HSE06 predicts that ThS2Br2 (#12) has a calculated E_gap of 3.08 eV.
r2SCAN+rVV10 predicts that Re2RaO8 (#164) has a principal EFG component Vzz at the Ra site of 17.1 ×10²¹ V/m², an asymmetry parameter η of the Ra EFG tensor of 0.00, a principal EFG component Vzz at the Re site of 8.28 ×10²¹ V/m², an asymmetry parameter η of the Re EFG tensor of 0.00, a magnitude of the Re quadrupole coupling constant of 388 MHz and a frequency of the uppermost Re NQR line of 117 MHz.
r2SCAN+U gives Ti7O13 (P-1) an elastic modulus c11 of 305 GPa, an elastic modulus c12 of 132 GPa, an elastic modulus c13 of 147 GPa, an elastic modulus c22 of 346 GPa, an elastic modulus c23 of 120 GPa and an elastic modulus c33 of 329 GPa.
r2SCAN+rVV10 shifted to the HSE06 gap predicts that Na2(HPO3F)2·5H2O (#15) has a refractive index at 589 nm approximately along c* of 1.43, a refractive index along the b axis at 589 nm of 1.44 and a 589 nm refractive index along an indicatrix axis inclined at 10° to a of 1.46.
r2SCAN predicts that WV8Nb3 (#156) has an interband ε2 averaged over 800–2500 nm of 50.
r2SCAN+rVV10 predicts that ScI4 (#2) has a mean atoms-in-molecules (AIM) basin volume for Sc of 11.3 Å^3 and a mean atoms-in-molecules (AIM) basin volume for I of 48.7 Å^3.
r2SCAN predicts that AuPtMg2Sr (#107) has an elastic modulus c11 of 89.0 GPa, an elastic modulus c12 of 44.9 GPa, an elastic modulus c13 of 54.5 GPa, an elastic modulus c33 of 107 GPa, an elastic modulus c44 of 23.2 GPa and an elastic modulus c66 of 30.8 GPa.
r2SCAN+U gives CrBaSbO6 (#149) a mean local plus induced spin moment per Cr atom of 1 μB.